{"compound": "Zr3O", "space_group": "P6_322", "system": "point defect Nb_Zr, 1 in 18", "method": "r²SCAN", "N(E) within ~0.4 eV of E_F [states/eV per atom]": 0.627}
{"compound": "RhCoAl2", "space_group": "Fm-3m", "system": "Ru substituting for Co, 1 in 8", "method": "GGA-PBEsol", "N(E) within ~0.4 eV of E_F [states/eV per atom]": 0.350}
{"compound": "Mn", "space_group": "P6_3/mmc", "system": "point defect Ni_Mn (site 1 of 2), 16.7% Ni", "method": "WC", "remark": "doubtful: the average over energy may be far from the value at the Fermi level itself, and can even change the other way", "N(E) within ~0.4 eV of E_F [states/eV per atom]": 1.386}
{"compound": "Heusler NbCo2Al", "system": "point defect Ni_Co, 1 in 16", "method": "optB88-vdW", "N(E) within ~0.4 eV of E_F [states/eV per atom]": 0.587, "spin polarization near the Fermi level [%]": 10.38, "net μ_spin per cell [μ_B]": 14.36, "largest local magnetic moment (spin contribution) [μ_B]": 1.004}
{"compound": "Mn4RhCo3", "space_group": "I4/mmm", "system": "neutral Co vacancy (site 1 of 2), 32-atom cell", "method": "r2SCAN+rVV10", "N(E) within ~0.4 eV of E_F [states/eV per atom]": 0.728, "spin polarization near the Fermi level [%]": 56.57, "net μ_spin per cell [μ_B]": 66.35, "largest local magnetic moment (spin contribution) [μ_B]": 3.447}
{"compound": "G-phase Ti6Ni7Al16", "system": "point defect Cd_Al (12-fold site), 1 in 16", "method": "GGA-PBEsol", "N(E) within ~0.4 eV of E_F [states/eV per atom]": 0.443}
{"compound": "LaPd8Cu4", "space_group": "C2/m", "method": "r2SCAN+SOC", "N(E) within ~0.4 eV of E_F [states/eV per atom]": 0.681}
{"compound": "CV2", "space_group": "P-3m1", "system": "point defect Se_C, 1 in 9", "method": "r²SCAN", "N(E) within ~0.4 eV of E_F [states/eV per atom]": 0.609}
{"compound": "Zr3Ti2NbN6", "space_group": "P3m1", "system": "point defect C_N (site 3 of 6), 4.17% C", "method": "OFR2", "N(E) within ~0.4 eV of E_F [states/eV per atom]": 0.380}
{"compound": "CuGe", "space_group": "P6_3/mmc", "method": "HSEsol", "N(E) within ~0.4 eV of E_F [states/eV per atom]": 0.275}
{"compound": "V3PdN", "space_group": "R-3m", "system": "point defect S_N, 1 in 7", "method": "GGA-PBEsol", "N(E) within ~0.4 eV of E_F [states/eV per atom]": 1.007}
{"compound": "Ag5Se", "space_group": "P-62m", "system": "neutral point defect Va_Ag (next to 9 Ag and 3 Se), 36-atom cell", "method": "DFT-LDA", "N(E) within ~0.4 eV of E_F [states/eV per atom]": 0.210}
{"compound": "L12 Fe3Ga", "space_group": "Pm-3m", "system": "Zn substituting for Fe, 1 in 24", "method": "r²SCAN", "N(E) within ~0.4 eV of E_F [states/eV per atom]": 0.470, "spin polarization near the Fermi level [%]": -37.51, "net μ_spin per cell [μ_B]": 56.51, "largest local magnetic moment (spin contribution) [μ_B]": 2.671}
{"compound": "Sr2Au6Ge3", "space_group": "P31m", "system": "neutral point defect Va_Au (3-fold site), 33-atom cell", "method": "r²SCAN", "N(E) within ~0.4 eV of E_F [states/eV per atom]": 0.388}
{"compound": "TiVGe", "space_group": "P4/nmm", "system": "Sn substituting for Ge, 1 in 8", "method": "r²SCAN", "N(E) within ~0.4 eV of E_F [states/eV per atom]": 0.594}
{"compound": "YZr2Pd9", "space_group": "P4/mmm", "system": "neutral point defect Zr_Pd (site 1 of 4), 24-atom cell", "method": "vdW-DF-cx", "N(E) within ~0.4 eV of E_F [states/eV per atom]": 0.435}